Calculated properties

According to DFT-PBEsol, Ti₃Al₇ (space group C2/m) has a net magnetization of 0.00 μ_B/atom.